1. cubic Zn₃WN₄ (space group P-43m, #215), (100) surface plane: r2SCAN meta-GGA specific surface energy 1.8 J m-2